Computed values

Formula; Symmetry; System; Theory; Enthalpy of formation [eV/atom]
Ti₄GaCuZn₆; #13; SL with (m, n) = (2, 2); r²SCAN; -0.30